First-principles data

Calculations on Bi substituting for Se (site 2 of 5) in PtSSe [P3m1] (6.67% Bi) with PBE+D3(BJ) yield a density of states within about 0.4 eV of the Fermi energy of 0.244 states/eV per atom.
Calculations on the neutral Ni vacancy (VNi) in NiGaS2Br2 [Pmm2, no. 25] (periodic cell with 24 atoms) with rVV10 yield a density of states within about 0.4 eV of the Fermi energy of 0.554 states/eV per atom, a total spin magnetic moment of the cell of 0.004 Bohr magnetons and a highest spin moment of any atom of 0.001 Bohr magnetons.
With DFT (r2SCAN), we obtain for the neutral P vacancy (VP) in ordered TaAs0.5P0.5 [Imm2, no. 44] (periodic cell with 36 atoms) a density of states within about 0.4 eV of the Fermi energy of 0.263 states/eV per atom.
Calculations on neutral interstitial N (N_i) in fluorite-type NiSi2 (periodic cell with 24 atoms) with PW91 yield a density of states within about 0.4 eV of the Fermi energy of 0.262 states/eV per atom.
Calculations on Mn substituting for Fe (MnFe) in FeNi2 [I4/mmm, no. 139] (1/9 substitution) with DFT-PBEsol yield a density of states within about 0.4 eV of the Fermi energy of 1.047 states/eV per atom, a spin polarization ratio near the Fermi energy of -32.80 %, a total spin magnetic moment of the cell of 34.27 Bohr magnetons and a highest spin moment of any atom of 2.801 Bohr magnetons.
Calculations on Ti substituting for Hf (TiHf) in Hf2CN [P-3m1, no. 164] (1/18 substitution) with DFT-PBEsol yield a density of states within about 0.4 eV of the Fermi energy of 0.302 states/eV per atom.
Calculations on the neutral Br vacancy (VBr) (4-fold site) in Sc2PBr3 [P4/mmm, no. 123] (periodic cell with 24 atoms) with DFT-PBE (remark: doubtful) yield a density of states within about 0.4 eV of the Fermi energy of 0.469 states/eV per atom.
With DFT (LDA), we obtain for F substituting for O (site 3 of 3) in RuIr3O8 [Cmmm] (12.5% F) a density of states within about 0.4 eV of the Fermi energy of 0.498 states/eV per atom.